Simulation summary

* GaN(0001) with an overlayer of Al2O3, O atom (bonded to 3 Al at 1.81 to 1.95 Å; 2.6 Å from the defect's centre; 3.1 Å into the amorphous Al2O3 from the interface at the Ga face (0001) of GaN) at an O vacancy (charge 0; 1.1 Å into the amorphous Al2O3 from the interface at the Ga face (0001) of GaN) in a stack: HSE06 ΔSCF (remark: atoms' shifts narrowly missed their lab check; one small model of the interface; the glass has partly ordered) O 1s BE shift vs. the same atom without the defect 0.10 eV
* V_Si near the interface of HfO2/SiO2 on Si(110), 0.8 Å into the Si from interface 1, the upper (110) face of Si against SiO2, at a site bonded to 1 O + 3 Si, Fermi level at the VBM of Si, against Si: HSE06 (remark: one site in one model; includes a wider rearrangement of the stack; the carrier is trapped on other atoms nearby; not checked against measurements) formation energy of the defect with charge q = -1 3.22 eV
* bare (10-10) face of beta-Si3N4, N atom (in C6H17HfN3; bonded to 2 C and Hf, and to Si of the surface) of reacted Hf(NMe2)4 (split into C6H17HfN3 (on N and Si), H (on N) and C2H6N (on Si)), adsorbed at an areal density of 0.76/nm²: r2SCAN ΔSCF on r2SCAN+rVV10 geometries (remark: not checked against measurements; other products may be lower) N 1s ΔBE (ref.: N bound to 2 C and 1 Hf in gaseous Hf[N(CH3)2]4) 2.82 eV, N 1s BE shift due to initial-state effects, relative to N with bonds to 2 C and Hf in Hf(NMe2)4 vapor 3.76 eV, final-state contribution to the N 1s binding energy shift relative to N bonded to 2 C and Hf in gas-phase Hf(NMe2)4 -0.94 eV
* CoSi2, open [11-2] step on the (111) surface, structure: fluorite (C1), reconstruction: none, terrace termination: full Si-Co-Si layer, step height: one layer, vicinal surface: (597), terrace width: 13.2 Å, edge termination: third lowest in PBEsol energy at mid-range μ, least coordinated atom: Co (CN 4), Si deficiency relative to bulk and terraces: 1 per period: LDA on rescaled PBEsol geometries (remark: the same calculation in r2SCAN+rVV10 missed its lab check) E_step per period (μ halfway between the pure-element limits) 2354 meV, step line energy at the midpoint of the chemical potential range bounded by the pure elements 363.6 meV/Å, ledge energy per edge period in equilibrium with a pure cobalt reservoir 1892 meV, ledge energy per edge period in equilibrium with a pure silicon reservoir 2816 meV
* bare Rh(111), N atom (in C8H24N4Ta; bonded to 2 C and Ta; N-C 1.44 Å, N-Ta 2.06 Å) of reacted Ta(NMe2)5 (split into C8H24N4Ta (on Rh) and C2H6N (on Rh)), coverage 1.01 per nm²: PBEsol ΔSCF on r2SCAN+rVV10 geometries (remark: not checked against measurements; other products may be lower; the hole is probably overscreened in this small cell; a charge-transfer final state, so the main line may lie higher) core-level N 1s binding-energy shift (relative to N bonded to 2 C and Ta in gaseous Ta(NMe2)5, a mean over 5 such atoms, after adding the adsorbate-free surface's work function) 0.31 eV
* Zr-for-Al substitution at the Σ5 (310)[001] STGB of θ-CuAl2, A = 0.91 nm² per solute: r2SCAN (remark: not checked against measurements) impurity segregation energy at the most favourable site with respect to a substitutional lattice site in bulk CuAl2 (negative = exothermic) -0.62 eV
* monoclinic HfO2(001) on amorphous SiO2, Hf atom (bonded to 6 O at 2.07 to 2.53 Å and 1 Hf at 3.24 Å; 1.7 Å from the defect's centre; 1.4 Å into the monoclinic HfO2 from the interface) at an O vacancy (charge 0; 0.7 Å into the monoclinic HfO2 from the interface) in a stack: HSE06 (remark: one small model of the interface) ground-state IAO charge of Hf 1.22 e
* tetragonal ZrSiO4 (space group I41/amd), La replacing Zr adjacent to the H interstitial, defect charge 0, C1 point symmetry: HSE06 at r2SCAN's lattice defect bond length d_H-O from a single-k-point calculation in the 96-site supercell 0.991 Å, H···O distance from the defect's H to the nearest acceptor it faces (96-site supercell, single k-point) 1.848 Å
* gas-phase dissociative ionization e⁻ + Cu(nacnac)(NCMe) → Cu(nacnac)⁺ + MeCN + 2 e⁻, NCMe: acetonitrile, nacnac: N,N'-dimethyl-2,4-pentanediiminato: PBE0-D3(BJ)//ωB97X-D3(BJ) (remark: not checked against measurements) thermochemical onset at 0 K 7.60 eV
* Si–N bond-breaking reaction between HF2⁻ and a cluster mimicking silicon nitride (SiF3-N(SiH3)2) under aqueous conditions, no explicit water beyond the model, etchant concentration 1 mol·L⁻¹, associative mechanism: LC-ωPBE-D3(BJ)/SMD//B3LYP-D4 (remark: this method missed its lab check; the change with temperature is unreliable; with so few waters the barrier may be far off; ωB97M-V's Si-N barriers are far below those from measured etch rates) log10 of the pseudo-first-order Eyring rate constant per bond in s⁻¹ at 80 °C and 1 mol/L etchant 5.5
* Si(100)-p(2×2), bare, with buckled dimers, reaction ZrCp(NMe2)3 → Zr(C5H5)(NMe2)2* + NMe2* (dissociative adsorption), slab area 1.18 nm² per cell: HSE06-D3(BJ)//r2SCAN+rVV10 (remark: r2SCAN+rVV10 missed its lab check on barriers; crowded by its periodic images) forward barrier from the adsorbed state 0.40 eV, ΔE‡ relative to separated reactants -3.43 eV, reverse barrier 0.89 eV
* pristine (001) facet of m-HfO2, Xe atom (bonded to 2 F) of intact adsorbed XeF2, adsorbed at an areal density of 0.95/nm²: PBEsol ΔSCF on r2SCAN+rVV10 geometries (remark: its lab check passed, but had no case like this; the surface is metastable, as it has a lower form; at best metastable, as a reacted form is lower; less sure, as electrons probably drifted into a level that the hole pulls down) Xe 3d5/2 BE (vs. E_vac of the adsorbate-free surface, one-point calibration to experiment) 677.70 eV